{"compound": "Se2S", "space_group": "P1", "method": "HSE06+D3", "calculated smallest direct gap [eV]": 2.491}
{"compound": "C8H7ClO2Ru", "space_group": "P-1", "method": "GW (G0W0@r2SCAN)", "calculated smallest direct gap [eV]": 5.154}
{"compound": "tin phosphide (Sn3P4)", "space_group": "P-43m", "system": "(111)-plane biaxial strain: +1.6%", "method": "DFT (LDA)", "calculated smallest direct gap [eV]": 0.664}
{"compound": "C4H4TlI3N2", "space_group": "P-1", "system": "+1.5% uniaxial strain along [010]", "method": "GW (G0W0@r2SCAN)", "calculated smallest direct gap [eV]": 4.035}
{"compound": "C5H5N3O", "space_group": "P-1", "system": "at 8 GPa", "method": "vdW-DF3-opt1", "calculated smallest direct gap [eV]": 1.813}
{"compound": "K4Pt2Te3Se", "space_group": "Cm", "system": "+1.6% biaxial (100) strain at constant perpendicular cell length", "method": "DFT-HSE06", "calculated smallest direct gap [eV]": 1.884}
{"compound": "Na3TaF8", "space_group": "C2/c", "system": "at 8 GPa", "method": "DFT-HSE06", "calculated smallest direct gap [eV]": 6.843}
{"compound": "HP2-silicon(IV) sulfide", "method": "evGW@r2SCAN", "calculated smallest direct gap [eV]": 4.526}
{"compound": "AsPTe2S4", "space_group": "P1", "method": "DFT-HSE06", "calculated smallest direct gap [eV]": 1.484}
{"compound": "ordered CdSe0.5Te0.5", "space_group": "P3m1", "system": "[0001]–[11-20] shear strain: +1.5%", "method": "RS-DDH", "calculated smallest direct gap [eV]": 1.083}
{"compound": "silver indium aluminum selenide (Ag3InAl2Se6)", "space_group": "I-4", "method": "HSEsol", "calculated smallest direct gap [eV]": 1.681}
{"compound": "monoclinic CBr4", "space_group": "C2/c", "system": "at 6 GPa", "method": "r2SCAN+D3(BJ)", "calculated smallest direct gap [eV]": 2.620}
{"compound": "SnSb2Te4", "space_group": "R-3m", "method": "DFT-HSE06", "calculated smallest direct gap [eV]": 0.498}
{"compound": "C7H6Cl4N2O2", "space_group": "Cc", "system": "under 4 GPa pressure", "method": "PBEsol+D3", "calculated smallest direct gap [eV]": 2.671}
{"compound": "BaSrCa4P4", "space_group": "C2/m", "method": "DFT-HSE06", "calculated smallest direct gap [eV]": 2.423}
{"compound": "Ba2MgSeO6", "space_group": "Fm-3m", "method": "sX-LDA", "calculated smallest direct gap [eV]": 2.510, "median energy of the optical transitions [eV]": 11.21}